First-principles data

When an O atom (in C5HF6O2, which has no bond to the surface; bonded to C; accepting an H bond from N; one of 2 alike) of reacted hexafluoroacetylacetone (enol) (split into C5HF6O2 (with no bond to the surface) and H (on N)) on amorphous Si3N4 slab terminated by NH2 (4.3 nm⁻²) and NH (4.3 nm⁻²) (surface coverage 0.86 nm⁻²) is calculated with r2SCAN ΔSCF on r2SCAN+rVV10 geometries (remark: not checked against measurements; one small patch, and a learned potential made the glass; the surface is metastable, as it has a lower form; other products may be lower), the core-level O 1s binding-energy shift (relative to O bonded to C in gaseous Hhfac) is -3.67 eV, the initial-state part of the O 1s shift (relative to O bonded to C in gaseous Hhfac) is -2.45 eV and the final-state (screening) part of the O 1s shift (relative to O bonded to C in gaseous Hhfac) is -1.22 eV.

We ran LAK ΔSCF on r2SCAN geometries on an O atom (neighbours Ga at 1.84 Å (which has 4 O), Ga at 1.86 Å (4 O), Zn at 2.06 Å (4 O); 3.56 Å from the defect) at an O vacancy holding one H (charge -1; as H on metal; the missing O was bonded to 2 In, 1 Ga and 1 Zn; nearest metals Ga at 1.8 Å, Zn at 1.9 Å, In at 2.3 Å, In at 3.5 Å and In at 3.6 Å) in a-InGaZnO4 obtained at a quenching rate of 270 K ps⁻¹ (remark: not checked against measurements; a learned potential made the glass; metals trap two of the electrons, and in HSE06 such forms are almost never as stable as charge +1; includes a lasting rearrangement of the glass; without the cell's charged background, about 0.2 eV higher per unit of positive charge) and found that its core-level O 1s binding-energy shift (relative to its element's mean in the defect-free film) is -0.08 eV.

We ran HSE06 ΔSCF on an O atom (bonded to 3 Hf at 1.97 to 2.22 Å; 1.9 Å into the orthorhombic HfO2 from the interface) in a stack of (100)-oriented orthorhombic HfO2 on amorphous Al2O3 (remark: atoms' shifts narrowly missed their lab check; one small model of the interface) and found that its core-level O 1s binding-energy shift (relative to the mean line inside the orthorhombic HfO2) is -0.11 eV.

We ran r2SCAN ΔSCF on an O atom (neighbours In at 2.07 Å (which has 5 O), In at 2.08 Å (6 O), In at 2.09 Å (5 O)) in In2O3 in the amorphous phase (quenched structure 2, no defects) (remark: not checked against measurements; a learned potential made the glass) and found that its core-level O 1s binding-energy shift (relative to its element's mean in the defect-free film) is -0.53 eV.